Calculations on hexagonal TlCu(CO₃)(OH) (space group P6₃/m) with r2SCAN+U yield a crystallographic density D_x of 5.45 g/cm³ and an energy above the convex hull of competing phases of 3 meV/atom.
With r2SCAN, we obtain for BaPdH3 (space group P63/mmc) a crystallographic density D_x of 5.68 g/cm³, an energy above the convex hull of competing phases of 124 meV/atom, a cohesion energy of 3.06 eV per atom and a density of states at the Fermi level of 0.37 per eV per atom.
With r2SCAN, we obtain for rhombohedral Ba₂CaB₆O₁₂ (space group R3̄) a crystallographic density D_x of 3.63 g/cm³, an energy above the convex hull of competing phases of -4 meV/atom and a cohesion energy of 6.60 eV per atom.
With r2SCAN+rVV10, we obtain for triclinic Ti₂O(PO₄)₂·2H₂O (space group P1̄) a crystallographic density D_x of 2.76 g/cm³, an energy above the convex hull of competing phases of 5 meV/atom and a cohesion energy of 5.36 eV per atom.
With r2SCAN+rVV10, we obtain for monoclinic SnSb₄Te (space group P2/m) a crystallographic density D_x of 6.90 g/cm³, a cohesion energy of 2.84 eV per atom and a density of states at the Fermi level of 0.458 per eV per atom.
With r2SCAN+rVV10, we obtain for Sn3S4 (space group C2/m) a crystallographic density D_x of 4.75 g/cm³, an energy above the convex hull of competing phases of 90 meV/atom and a cohesion energy of 3.68 eV per atom.
Calculations on LiPrGe2 (space group Pnma) with r2SCAN yield a crystallographic density D_x of 5.76 g/cm³, an energy above the convex hull of competing phases of -57 meV/atom and a density of states at the Fermi level of 0.27 per eV per atom.
With r2SCAN, we obtain for monoclinic MgSiAsP (space group Cc) a crystallographic density D_x of 2.98 g/cm³, an energy above the convex hull of competing phases of 2 meV/atom and a cohesion energy of 3.63 eV per atom.
With r2SCAN+rVV10, we obtain for tetradymite-type Sb2Te2Se (space group R-3m) a crystallographic density D_x of 6.18 g/cm³, an energy above the convex hull of competing phases of -12 meV/atom and a cohesion energy of 2.86 eV per atom.
Calculations on hexagonal AuGaO₂ (space group P6₃/mmc) with r2SCAN yield a crystallographic density D_x of 10.31 g/cm³, an energy above the convex hull of competing phases of 3 meV/atom and a cohesion energy of 4.32 eV per atom.
Calculations on triclinic Li₅Fe₅Ti₂O₁₂ (space group P1) with r2SCAN yield a crystallographic density D_x of 4.61 g/cm³, an energy above the convex hull of competing phases of 61 meV/atom and a cohesion energy of 5.28 eV per atom.
With r2SCAN, we obtain for tetragonal NiRhP (space group P4/nmm) a crystallographic density D_x of 9.00 g/cm³, an energy above the convex hull of competing phases of -24 meV/atom, a cohesion energy of 5.20 eV per atom and a density of states at the Fermi level of 0.12 per eV per atom.